formula; space group; functional; result
TlCuPaS3; Cmcm; r²SCAN; "Vzz at the Tl nucleus 3.46 ×10²¹ V/m²; ηQ(Tl) 0.82; Vzz at the Cu nucleus -0.84 ×10²¹ V/m²; ηQ(Cu) 0.52; Cu NQCC (absolute value) 4.49 MHz; highest pure quadrupole resonance frequency of copper 2.34 MHz"
monoclinic Cs4Nb3Si4O17; No. 12; r²SCAN; "Vzz at the Si nucleus 2.26 ×10²¹ V/m²; ηQ(Si) 0.58"
AgCuScF6; C2/c; r²SCAN+U; "Vzz at the Sc nucleus 2.50 ×10²¹ V/m²; ηQ(Sc) 0.06; Sc NQCC (absolute value) 13.3 MHz; highest pure quadrupole resonance frequency of scandium 2.85 MHz"
YbAlPO; Pmc21; r²SCAN; "Vzz at the Al nucleus 1.74 ×10²¹ V/m²; ηQ(Al) 0.38; Al NQCC (absolute value) 6.15 MHz; highest pure quadrupole resonance frequency of aluminum 1.80 MHz; Vzz at the P nucleus 3.97 ×10²¹ V/m²; ηQ(P) 0.97"
Hf3TaN2; Cmcm; r²SCAN; "Vzz at the Ta nucleus 21.1 ×10²¹ V/m²; ηQ(Ta) 0.55; Ta NQCC (absolute value) 1619 MHz; highest pure quadrupole resonance frequency of tantalum 336 MHz"
hexagonal ordered Hf2Ge0.5Si0.5C; No. 187; r²SCAN; "Vzz at the C nucleus 0.20 ×10²¹ V/m²; ηQ(C) 0.00"
LaYCu2As4; P4mm; r²SCAN; "Vzz at the Y nucleus 0.67 ×10²¹ V/m²; ηQ(Y) 0.00; Vzz at the Cu nucleus 0.86 ×10²¹ V/m²; ηQ(Cu) 0.74; Cu NQCC (absolute value) 4.57 MHz; highest pure quadrupole resonance frequency of copper 2.48 MHz"
Pd2InGa; P4/mmm; r²SCAN; "Vzz at the Pd nucleus 0.36 ×10²¹ V/m²; ηQ(Pd) 0.00; Pd NQCC (absolute value) 5.79 MHz; highest pure quadrupole resonance frequency of palladium 1.74 MHz; Vzz at the In nucleus -3.48 ×10²¹ V/m²; ηQ(In) 0.00"